formula  symmetry  system  method  remark  result
Sn$_{2}$BaS$_{3}$  I4/mmm  -  PET-OMAD-S (machine-learned potential)  -  lowest optical phonon at the zone centre (negative if imaginary) -96.20 cm⁻¹
Pt$_{2}$Nb  Fd$\bar{3}$m  -  PBEsol  -  lowest optical phonon at the zone centre (negative if imaginary) -67.96 cm⁻¹
NiCoGe$_{4}$  R$\bar{3}$m  external pressure of 7.5 GPa  r2SCAN  -  lowest optical phonon at the zone centre (negative if imaginary) 81.00 cm⁻¹
Pb$_{5}$MgSSe$_{5}$  P2/m  -  PBEsol  -  lowest optical phonon at the zone centre (negative if imaginary) 35.48 cm⁻¹
ordered Cd$_{0.25}$Zn$_{0.75}$Se  Pm  same cell size and shape as MgZn$_{3}$Se$_{4}$  r2SCAN  -  lowest optical phonon at the zone centre (negative if imaginary) 37.37 cm⁻¹; mean electronic relative permittivity 6.332; long-wavelength refractive index (mean over directions) 2.516
BiIn$_{2}$Au$_{2}$Sb  P$\bar{4}$m2  (001) plane strained biaxially by +2%  r2SCAN  -  lowest optical phonon at the zone centre (negative if imaginary) 36.84 cm⁻¹
Co2Sn2Ge  P-3m1  -  r2SCAN  -  lowest optical phonon at the zone centre (negative if imaginary) 93.62 cm⁻¹
Cu$_{2}$BeCl$_{4}$  I$\bar{4}$2m  external pressure of 16 GPa  GFN1-xTB (tight binding)  doubtful: it relaxed to a cell whose proportions differ from the given one's by over 8%  lowest optical phonon at the zone centre (negative if imaginary) -45.68 cm⁻¹
SrSc2ZrO6  P-3m1  -  PET-OMat-S (machine-learned potential)  -  lowest optical phonon at the zone centre (negative if imaginary) 68.36 cm⁻¹
GaZn$_{2}$AgBa  Imm2  external pressure of 3 GPa  r2SCAN  -  lowest optical phonon at the zone centre (negative if imaginary) 42.47 cm⁻¹
Sr2HfO4  Pbam  -  PBEsol  -  lowest optical phonon at the zone centre (negative if imaginary) 59.94 cm⁻¹
BiSCl  P2$_{1}$/m  -  rVV10  -  lowest optical phonon at the zone centre (negative if imaginary) 35.92 cm⁻¹
WAs$_{2}$  C2/m  (001) plane strained biaxially by +1%  PBEsol  -  lowest optical phonon at the zone centre (negative if imaginary) 114.2 cm⁻¹
SnAu$_{4}$Pd  C2/m  under biaxial strain of +2.25% in the (010) plane, other dimensions fixed  SevenNet-l3i5 (machine-learned potential)  -  lowest optical phonon at the zone centre (negative if imaginary) 20.33 cm⁻¹
half-Heusler TiPtGe  F-43m  -1% uniaxial strain along [001]  PBEsol  -  lowest optical phonon at the zone centre (negative if imaginary) 199.5 cm⁻¹
AlPd$_{5}$  C2/m  same cell size and shape as Pd$_{5}$Sn  PET-MAD-S 1.6 (machine-learned potential)  -  lowest optical phonon at the zone centre (negative if imaginary) 42.57 cm⁻¹
ZrAuCu4  F-43m  -  HSE06  -  lowest optical phonon at the zone centre (negative if imaginary) 103.4 cm⁻¹
Pd$_{5}$V  Cmmm  -  PBEsol  -  lowest optical phonon at the zone centre (negative if imaginary) 123.7 cm⁻¹
MoV$_{5}$  P$\bar{3}$m1  (0001) plane strained biaxially by -1.2%  PBEsol  -  lowest optical phonon at the zone centre (negative if imaginary) 186.3 cm⁻¹
SnNi$_{2}$Sb  P$\bar{6}$m2  -  PBEsol  -  lowest optical phonon at the zone centre (negative if imaginary) 139.5 cm⁻¹; resistivity from phonons at 300 K (in the basal plane) 6.152 μΩ cm; resistivity from phonons at 300 K (along c) 14.36 μΩ cm; electron-phonon coupling constant λ 0.252; electrons' mean free path at 300 K 13.55 nm
PbSrS$_{2}$O$_{8}$  P$\bar{3}$m1  same cell size and shape as SrCaS$_{2}$O$_{8}$  PBEsol  -  lowest optical phonon at the zone centre (negative if imaginary) -77.98 cm⁻¹
Zn$_{2}$Y$_{3}$  Cmmm  -  PET-OMAD-S (machine-learned potential)  -  lowest optical phonon at the zone centre (negative if imaginary) 75.61 cm⁻¹
Fr2Ga2P2O  C2/m  -  PET-MAD-S 1.6 (machine-learned potential)  -  lowest optical phonon at the zone centre (negative if imaginary) 40.40 cm⁻¹
ZnMg$_{3}$Si$_{2}$O$_{8}$  Cm  +2% uniaxial deformation along [001]  MACE-MPA-0 (machine-learned potential)  -  lowest optical phonon at the zone centre (negative if imaginary) 71.93 cm⁻¹
CoIr$_{2}$Ba  R3m  -  MACE-MPA-0 (machine-learned potential)  -  lowest optical phonon at the zone centre (negative if imaginary) 42.44 cm⁻¹
MgY2Zn  Fm-3m  -  PBEsol  -  lowest optical phonon at the zone centre (negative if imaginary) 103.1 cm⁻¹; electron-phonon coupling constant λ 0.562; electrons' mean free path at 300 K 1.913 nm
GaZnIr$_{2}$  P4/mmm  -  MACE-MPA-0 (machine-learned potential)  -  lowest optical phonon at the zone centre (negative if imaginary) 96.18 cm⁻¹
Cu$_{4}$CaP$_{2}$  R$\bar{3}$m  (0001) plane strained biaxially by +1%  PET-OMAD-S (machine-learned potential)  -  lowest optical phonon at the zone centre (negative if imaginary) 84.86 cm⁻¹
Fr2CsAuF6  Fm-3m  -  r2SCAN  doubtful  lowest optical phonon at the zone centre (negative if imaginary) -266.7 cm⁻¹
ordered GaSe$_{0.5}$S$_{0.5}$  P3m1  +1% uniaxial deformation along [1$\bar{1}$00]  HSE06+D3(BJ)  -  lowest optical phonon at the zone centre (negative if imaginary) 24.23 cm⁻¹
LaAg2GeSi  I4mm  -  SevenNet-0 (machine-learned potential)  -  lowest optical phonon at the zone centre (negative if imaginary) 68.24 cm⁻¹
B19 PtNb  -  -  HSE06  -  lowest optical phonon at the zone centre (negative if imaginary) 79.35 cm⁻¹